Task: estimate the r²SCAN ΔSCF on r²SCAN+rVV10 geometries result for a C atom (bonded to H and 2 C; one of 3 alike) of intact adsorbed Pt(MeCp)Me3 on clean (100) surface of TiN (surface concentration Γ = 0.86 nm⁻²) (remark: not checked against measurements; partly dissociated, with a bond stretched by over 18%).
Answer: core-level C 1s binding-energy shift (relative to C bonded to H, 2 C and Pt in gaseous Pt(MeCp)Me3, 1.43, 1.43 and 2.33 Å from its heavy neighbours, after adding the adsorbate-free surface's work function) -2.75 eV, initial-state part of the C 1s shift (relative to C bonded to H, 2 C and Pt in gaseous Pt(MeCp)Me3, 1.43, 1.43 and 2.33 Å from its heavy neighbours, after adding the adsorbate-free surface's work function) -1.10 eV and final-state (screening) part of the C 1s shift (relative to C bonded to H, 2 C and Pt in gaseous Pt(MeCp)Me3, 1.43, 1.43 and 2.33 Å from its heavy neighbours, after adding the adsorbate-free surface's work function) -1.65 eV

Q: What does a collision-limit estimate on CCSD(T)//PBE0-D3(BJ) give for the gas-phase reaction V(NtBu)Et3 → V(NtBu)Et2 + Et (remark: not checked against measurements)?
A: The upper bound on log10(k∞/s⁻¹) at 200 °C is -5.4, the upper bound on log10(k∞/s⁻¹) at 300 °C is -1.0 and the upper bound on log10(k∞/s⁻¹) at 400 °C is 2.0.

Task: estimate the rev-vdW-DF2//r²SCAN+rVV10 result for a neutral Al atom on Si's site in 2×2 adatom structure of clean Si(111) (lateral cell area of 1.54 nm²) (remark: r2SCAN+rVV10 missed its lab check; the reference has a trapped carrier, so it depends on that one's depth).
Answer: segregation energy from the sixth atomic layer to an adatom's place (negative if favourable) -1.13 eV, segregation energy from the sixth atomic layer to the top atomic layer (a site that bears an adatom) (negative if favourable) -0.70 eV, segregation energy from the sixth atomic layer to the top atomic layer (a threefold site) (negative if favourable) -0.53 eV, segregation energy from the sixth atomic layer to the second atomic layer, negative if favourable -0.45 eV and segregation energy from the 6th to the 3rd atomic layer, negative if favorable -0.31 eV

Q: What does transition-state theory on optB88-vdW//r²SCAN+rVV10 give for the reaction [C5H4N]* + Hf(NEtMe)4 → NEtMe* + [C5H4N]Hf(NEtMe)3* (Hf(NEtMe)4 = tetrakis(ethylmethylamido)hafnium) at a full inhibitor layer of pyridine (bound by pyridine → C5H4N* + ½ H2; 4.7 per nm²) on bare Cu(111) surface (A = 1.48 nm², P = 10 Pa) (remark: not checked against measurements; a surface atom is drawn up, over an unknown barrier; from a constrained structure, not a true saddle; with estimated vibrations)?
A: The log10(k/s⁻¹) from the adsorbed state at 250 °C is -21.0.

Q: What does HSE06-D3(BJ)//r²SCAN+rVV10 give for the reaction Hf* + 4 F* + 3 Si(CH3)3(OCH3)(g) → Hf vacancy + HfF(OCH3)3(g) + 3 SiF(CH3)3(g) at a top Hf atom (originally bonded to 5 F and 1 O) on amorphous HfO$_2$ (6.7 F nm⁻²) (A = 1.19 nm² per surface cell) (remark: r2SCAN+rVV10 missed its lab check on which materials etch; one patch of a glass that a learned potential made; the surface is metastable, as it has a lower form)?
A: The total reaction energy per atom removed is 3.64 eV.

Task: estimate the optB88-vdW//rev-vdW-DF2 result for the formation of 2 H* from surface-bound H$_2$ on the (0001) facet of Ru with CH$_2$CHCHCH$_2$ already adsorbed at an areal density of 2.0 nm⁻² (lateral cell area: 1.02 nm²) (remark: not checked against measurements; an adsorbed state may be short-lived).
Answer: ΔE$_r$ (each adsorbed species calculated separately) -0.67 eV

Q: What does HSE06 + transition-state theory with a kT/h prefactor give for an unsaturated Si bond with three Si back-bonds near the SiO$_2$/Si$_{0.75}$Ge$_{0.25}$(001) interface, Si$_{0.75}$Ge$_{0.25}$ being strained to Si (0.8 Å into the Si0.75Ge0.25 from interface 2, total charge 0, reaction: Si-H → bare Si + H in a nearby bond) (remark: one path at one site in one model; more than one step, with one saddle converged; the products have a lower arrangement; this method missed its lab check)?
A: The common logarithm of the zero-point-corrected back-reaction rate in s⁻¹ at 125 °C is 6.8 and the common logarithm of the zero-point-corrected back-reaction rate in s⁻¹ at 400 °C is 9.5.

Task: estimate the r²SCAN on r²SCAN+rVV10 geometries result for a free-standing (-111) film of 5 cation layers cut from monoclinic (P21/c) Hf0.5Zr0.5O2 (Hf and Zr in alternate planes, with 3 NH3 taken up on each face per 44 Å² cell) (remark: not checked against measurements).
Answer: surface energy per unit area (mean of both faces, relative to the crystal and free NH3 at 0 K) 0.24 J m⁻², excess energy over the bulk monoclinic (P21/c) polymorph and free NH$_3$ molecules at 0 K 65.9 meV per cation and reaction energy per NH$_3$ taken up by the bare film (negative if exothermic) -0.875 eV

Q: What does transition-state theory on HSE06-D3(BJ)//r²SCAN+rVV10 give for the reaction Ru(C6H6)(chd) → C12H13Ru* + H* (by C-H scission; Ru(C6H6)(chd) = (benzene)(1,3-cyclohexadiene)ruthenium) on native oxide of tungsten, modeled as amorphous WO$_3$ with 4.1 OH per nm² (A = 1.46 nm², P = 10 Pa) (remark: r2SCAN+rVV10 missed its lab check on sticking probabilities; a lower path may exist; one patch of a glass that a learned potential made; with estimated vibrations)?
A: The log10(k/s⁻¹) from the adsorbed state at 250 °C is -0.6.

Task: estimate the r²SCAN result for an In atom (bonded to 5 O at 2.10 to 2.29 Å) in a-In-Ga-O (cation ratio In:Ga = 1:2) (defect-free quenched configuration #2) (remark: such values missed their lab check, which had only other elements; a learned potential made the glass).
Answer: C_Q(¹¹⁵In) 274 MHz and EFG tensor asymmetry 0.21

Q: What does harmonic transition-state theory on RPBE//rev-vdW-DF2 give for Rh(PF$_3$)$_2$(a) → Rh(PF$_3$)(a) + PF$_3$(a) on the rhodium (111) surface (remark: an earlier saddle may be higher)?
A: The log10 of the forward rate coefficient in s⁻¹ at 200 °C is 11.1, the log10 of the forward rate coefficient in s⁻¹ at 300 °C is 11.3, the log10 of the forward rate coefficient in s⁻¹ at 400 °C is 11.5 and the log10 of the reverse rate constant in s⁻¹ at 300 °C, per site at unit coverages is 11.0.

Task: estimate the LDA on rescaled PBEsol geometries result for the [011]-oriented step edge on the aluminum-terminated (100) face of NiAl [Pm$\bar{3}$m, no. 221] (unreconstructed, one layer high, from the vicinal (6 -1 1) surface with terraces 12.2 Å wide, second lowest-energy edge termination in PBEsol at midway chemical potentials, whose least coordinated atom is Al with 6 neighbours, stoichiometric) (remark: the same calculation in r2SCAN+rVV10 missed its lab check).
Answer: step energy per repeat unit along the edge 408 meV and formation energy per unit length of step edge 101.7 meV/Å

Task: estimate the B2GP-PLYP-D3(BJ)//ωB97X-D3(BJ) result for gaseous RuOF4 (name: tetrafluorooxoruthenium).
Answer: S–T gap E$_{triplet}$ − E$_{singlet}$ (without ZPVE) 0.89 eV

Task: estimate the LDA result for a 5-layer stack of MoS2 in AbA CaC BcB CbC BcB stacking (site letters run upward through the stack, cations lowercase and anions uppercase) (remark: not checked against measurements).
Answer: VB edge position relative to E$_{vac}$ on the upper side -5.370 eV and conduction band edge with respect to the vacuum level above the slab -4.608 eV

Task: estimate the LAK + Landauer transport result for the fcc Cu(111) / D022 Al3Ti(112) junction (bottom-to-top order, 15:3 surface-cell match, maximum strain 2.2%, 11° twist between close-packed rows of successive crystals) (remark: the same calculation in r2SCAN missed its lab check on sharp joins of pure metals; an idealized interface).
Answer: resistance–area product (RA) 1.33 fΩ m², mean electron reflectivity seen from the lower Cu 67.5 %, mean electron reflection probability for incidence from the upper Al$_3$Ti 29.0 % and Landauer G/A 0.3630 ×10¹⁵ S/m²

Q: What does LAK on r²SCAN geometries give for an O atom (bonded to 2 In and 1 Ga; 2.89 Å from the defect) at an O vacancy holding one H (charge -1; as H on metal; the missing O was bonded to 2 In and 1 Ga; nearest metals Ga at 1.6 Å, In at 1.9 Å, In at 2.3 Å, In at 3.2 Å and Zn at 3.3 Å) in amorphous indium gallium zinc oxide with an atomic ratio of In:Ga:Zn = 1:2:1 (remark: such values missed their lab check; a learned potential made the glass; metals trap two of the electrons, and in HSE06 such forms are almost never as stable as charge +1)?
A: The ¹⁷O NMR quadrupolar coupling parameter C_Q is 4.92 MHz.

Q: What does vdW-DF2 give for distorted cubic TaN(100), bare, with adsorbed NF$_3$ (coverage 0.65 per nm², reacted: split into N (on Ta) and 3 × F (on Ta), 3 F-N bonds opened) (remark: the slab relaxes otherwise than in r2SCAN+rVV10; the thin slab distorts; the surface is metastable, as it has a lower form)?
A: The d$_{min}$(N_ads-Ta_surf) is 1.90 Å.

Q: What does r²SCAN give for Na on Ga's site in wurtzite GaN [P63mc] (remark: this charge state isn't settled)?
A: The Bader charge of the Na atom in charge state +1 is 0.83 e and the Bader charge of the Na atom in charge state 0 is 0.82 e.

Q: What does RPBE give for a dangling bond on a Ga atom back-bonded to two As and one O, near the interface between Al$_2$O$_3$ and GaAs(001) terminated by Ga (0.8 Å into the GaAs from interface 1, the upper cation-terminated (001) face of GaAs against Al2O3, total charge 0, reaction: Ga• + H2O → Ga-OH + H) (remark: one path at one site in one model; the released atom ends up bonded, not free; an end point may not be fully relaxed; the path dips below its start; the products have a lower arrangement; not checked against measurements)?
A: The energy of reaction (final minus initial state) is 0.14 eV.

Task: estimate the r²SCAN-D4//ωB97X-D3(BJ) result for gaseous Mo(NtBu)(OH)2 (name: (tert-butylimido)dihydroxomolybdenum) (remark: not checked against measurements; a ground state's spin is unsure).
Answer: vertical ionization energy 6.54 eV, IE_ad 6.43 eV, EA (vertical) 0.16 eV and electron affinity (adiabatic) 0.92 eV

Task: estimate the ωB97M-V//ωB97X-D3(BJ) result for the gas-phase dissociation Co(CO)(NO)(OH2)⁻ (in loosely held pieces) → Co(CO)(OH2)⁻ + NO (remark: not checked against measurements; spin-contaminated; a ground state's spin is unsure).
Answer: dissociation energy at 0 K 2.50 eV

Task: estimate the DD-r²SCAN result for an O-site vacancy in InGaZnO$_4$ [P2/m, no. 10] (cation-ordered structure, O site coordinated by 3 In + 1 Zn, average distance 2.12 Å, total magnetic moment 1 μB for q = +1 and 0 μB for q = 0, metastable configuration for q = 0) (remark: one charge is never the lowest (negative U); one vibration describes it poorly; such barriers missed their lab check, and real ones can be far lower).
Answer: non-radiative electron-capture barrier by Marcus theory, starting from charge state +1 0.00 eV, classical barrier for hole capture at charge state 0 (configuration-coordinate diagram) 0.98 eV and Marcus activation energy for hole capture by the defect in charge state 0 0.95 eV

Task: estimate the HSE06 on r²SCAN geometries result for rhombohedral InGaZnO$_4$ (R3m) with H substituting for 2.78% of the O (1.4×10²¹ dopants per cm³) (crystal with Ga and Zn in separate layers, periodic array of neutral dopants, site beside 1 Ga and 3 Zn, at the undoped r2SCAN lattice, site symmetry m, no spin-orbit coupling) (remark: this method missed its lab check).
Answer: optical band gap widening of the undoped host with the same number of electrons in the rigid-band model 1.341 eV, rigid-band electron optical effective mass of the undoped host at equal carrier density 0.455 mₑ and bare plasma frequency ω$_p$ of the pristine host under rigid-band n-type doping to the same carrier density 2.03 eV

Q: What does ωB97M-V//ωB97X-D3(BJ) give for gaseous SiF2(O2CH) (name: difluoro(formato)silicon) (remark: not checked against measurements)?
A: The IE_ad is 7.15 eV.

Task: estimate the ωB97M-V//ωB97X-D3(BJ) result for gaseous CH2SH (name: sulfanylmethyl radical) (remark: not checked against measurements).
Answer: vertical ionization energy 7.60 eV and anion vertical detachment energy 1.28 eV

Task: estimate the r²SCAN+rVV10//rev-vdW-DF2 result for the reaction 2 Ru(acac)3(g) + 12 SiH2Cl2(g) → Ru2Si3(s) + 9 SiCl2(g) + 9 C2H2(g) + 12 CO(g) + 21 H2(g) + 6 HCl(g) (acac: acetylacetonate) (remark: this method missed its lab check, putting depositions too far uphill).
Answer: reaction energy from total electronic energies 60.25 eV, reaction Gibbs energy at 200 °C with all gaseous species at partial pressures of 1 bar 25.72 eV, reaction Gibbs energy at 300 °C with all gaseous species at partial pressures of 1 bar 19.59 eV and reaction Gibbs energy at 400 °C with all gaseous species at partial pressures of 1 bar 13.43 eV

Q: What does DD-r²SCAN give for an In-on-Zr substitution in monoclinic ZrO$_2$ [P2$_1$/c, no. 14] (M$_{tot}$ = 1 μ_B at q = 0, M$_{tot}$ = 0 μ_B at q = -1) (remark: the same atoms are lower as another defect; the host itself traps this carrier about as well)?
A: The acceptor ionization energy (0/−1) is 0.99 eV and the (0/−1) charge transition level below the CBM is 5.02 eV.

Task: estimate the rev-vdW-DF2//r²SCAN+rVV10 result for WF6 adsorbed on Cu2O(100) with 5.6 bridging OH per nm² (a model of copper's native oxide) (1.43 nm² cell) (remark: not checked against measurements).
Answer: molecular E$_{ads}$, negative for exothermic adsorption -0.45 eV

Q: What does PBEsol on HSE06 geometries give for a defect pair of a Si-site vacancy and a B-on-Si substitution in zincblende SiGe [F$\bar{4}$3m, no. 216] (an ordered alloy, charge -1, spin 1, about Cs symmetry, nucleus: Ge with 3 Si at 2.42 Å, with the most spin) (remark: the isotropic part lacks core polarization)?
A: The ⁷³Ge isotropic HF parameter a is -84.9 MHz and the anisotropic ⁷³Ge hyperfine coupling constant b (A∥ = a + 2b) is -5.00 MHz.

Task: estimate the CCSD(T)//ωB97X-D3(BJ) result for the gas-phase dissociation dioxane → C4H7O2 (SMILES [CH]1COCCO1) + H (parent molecule: 1,4-dioxane) (remark: not checked against measurements).
Answer: 0 K bond dissociation energy 4.12 eV

Q: What does r²SCAN give for Zn-site-doped ZnO (P63mc, [Ca]/([Ca]+[Zn]) = 6.25%, N_Ca = 2.6×10²¹ cm⁻³) (periodic dopant array, charge state q = 0, cell fixed to the undoped r2SCAN lattice, local symmetry 3m) (remark: not checked against measurements)?
A: The mean Ca nearest-neighbour bond length is 2.159 Å, the smallest first-neighbour distance around calcium is 2.147 Å, the longest first-neighbour distance around the calcium atom is 2.196 Å, the off-centre displacement of calcium is 0.06 Å and the average first-shell distance around the replaced atom in the undoped lattice is 1.973 Å.

Q: What does PBEsol (partly with r²SCAN force constants) + Boltzmann transport (3- and 4-phonon and isotope scattering) give for MgO [Fm$\bar{3}$m, no. 225] (remark: not checked against measurements)?
A: The κ$_L$ at 200 K is 88.1 W/m-K, the κ$_L$ at 300 K is 54.2 W/m-K, the κ$_L$ at 400 K is 38.7 W/m-K and the κ$_L$ at 600 K is 23.8 W/m-K.
Experimentally, it has a thermal conductivity of 36 W/(m K) (approximate value).